Computed values

## polar orthorhombic (Pca21) Hf₀.₅Zr₀.₅O₂ with Ti on 6.25% of the cation sites, one Hf₁₅Zr₁₅Ti₂O₆₄ quasi-random supercell as a single-domain (001) film, equibiaxial strain of -3%, Voigt axes set with 1 on the long axis and 3 on the polarization vector counted from the fluorite structure
PBEsol results
remark: not checked against measurements
C44: 88 GPa
C55: 102 GPa
C66: 153 GPa

## Pca2₁ HfO₂ with 9.38% Ni on cation sites, compensated by vacancies on 4.69% of O sites, mechanically free, single Hf₂₉Ni₃O₆₁ SQS, monodomain, long axis as 1, polarization as 3, sign of P taken from the fluorite reference
HSE06 results
remark: not checked against measurements
C44: 69 GPa
C55: 70 GPa
C66: 88 GPa

## Pca2₁ Hf₀.₅Zr₀.₅O₂ with 3.12% Ca on cation sites, compensated by vacancies on 1.56% of O sites, one Zr₁₆Hf₁₅CaO₆₃ quasi-random supercell as a single-domain (001) film, equibiaxial strain of -2%, Voigt axes set with 1 on the long axis and 3 on the polarization vector counted from the fluorite structure
PBEsol results
remark: not checked against measurements
C44: 84 GPa
C55: 89 GPa
C66: 129 GPa

## polar orthorhombic (Pca21) ZrO₂ with La on 6.25% of the cation sites and Ta on 6.25% of the cation sites, one Zr₂₈La₂Ta₂O₆₄ quasi-random supercell as a single-domain (001) film, equibiaxial strain of -2%, Voigt axes set with 1 on the long axis and 3 on the polarization vector counted from the fluorite structure
r2SCAN+rVV10 results
remark: not checked against measurements
C44: 85 GPa
C55: 92 GPa
C66: 135 GPa